Task: estimate the HISS result for a Si dangling bond (backed by two Si and one Ge, a centre of the Pb family) with added OH near the interface of SiO2 on Si0.5Ge0.5(001) pseudomorphic to Si (0.9 Å from interface 1 on the Si0.5Ge0.5 side) (remark: one site in one model; shallow levels aren't counted; a lower structure may be missing; includes a wider rearrangement of the stack).
Answer: charge state stable throughout the band gap of Si0.5Ge0.5 0.00 e

Q: What does DFT-HSE06 give for a Si vacancy with added 4 H near the interface of pseudomorphic Si0.5Ge0.5 on Si(001) (3.4 Å into the Si from interface 1) (remark: one site in one model; shallow levels aren't counted)?
A: The charge state stable throughout the band gap of Si0.5Ge0.5 is 0.00 e.